Calculated properties

MgHg (Pm-3m) by DFT (r2SCAN) => crystallographic density D_x 9.14 g/cm^3, ΔE vs. competing phases -29 meV per atom, cohesive energy per atom 1.31 eV atom⁻¹, DOS at the Fermi level 0.31 per eV per atom
CaC2O2N2 (R3c, #161) by an optimally tuned hybrid => calculated E_gap 6.42 eV